First-principles data

ZrMoN$_2$ [P-6m2] by SevenNet-l3i5 (machine-learned potential) -> volume 11 Å3/atom